Calculated properties

(100) monoclinic Pt₆Ni₅Al surface [C2/m, monoclinic], slab thickness = 6.5 Å by DFT-PBEsol -> net moment 0.39 μB/atom
monoclinic FeCoNiAu₃ [Pm, monoclinic] by DFT-PBEsol -> net moment 0.85 μB/atom
orthorhombic CsNpCuS₃ [Cmcm, orthorhombic] by HISS -> net moment 0.50 μB/atom
TiZrCoSi2 [F222] by DFT-r2SCAN -> net moment 0.33 μB/atom
(100) tetragonal BaSrRu₂O₆ surface [I4̄2m, tetragonal], slab thickness = 8.3 Å by DFT-HSE06 -> net moment 0.40 μB/atom
(101̄0) rhombohedral Pd₂NiAu surface [R3̄m, rhombohedral], slab thickness = 7.9 Å by HISS (remark: doubtful: the cells may be in different spin or electronic states, so their differences needn't come from the stated change) -> net moment 0.37 μB/atom
(001) α-PbCl2-type manganese difluoride surface, slab thickness = 3.4 Å by DFT-PBEsol (remark: not the ground state) -> net moment 1.67 μB/atom
(010) monoclinic MgMnBi₂S₄Cl₂ surface [C2/m, monoclinic], slab thickness = 5.7 Å by DFT-PBEsol (remark: not the ground state) -> net moment 0.43 μB/atom
(001) orthorhombic Ti₂Co₇ surface [Fmmm, orthorhombic], slab thickness = 17.4 Å by DFT-r2SCAN (remark: doubtful) -> net moment 1.05 μB/atom
(010) orthorhombic VPd₅ surface [Cmmm, orthorhombic], slab thickness = 22.8 Å by vdW-DF-cx -> net moment 0.13 μB/atom
MnPt2Cu6 [C2/m], (100) surface, 15.8 Å film by DFT-r2SCAN (remark: not the ground state) -> net moment 0.49 μB/atom
Ir8Rh2Co [C2/m], (001) surface, 5.8 Å film by DFT-PBEsol -> net moment 0.00 μB/atom